The (11-20) surface of Be6NiZn (R-3m) (3.7 Å film) was studied in PBEsol+DMFT, where its max. long-lived d moment (PM state) equals 0.046 μB, its maximum instantaneous local moment of a d shell equals 0.866 μB and its effective mass enhancement equals 1.065.